First-principles data

r2SCAN+rVV10 predicts that Pm-3m TbHg(111) on P-421m BaTe3(100) has a shortest interfacial contact distance of 2.92 Å and an interface dipole barrier of -1.52 eV.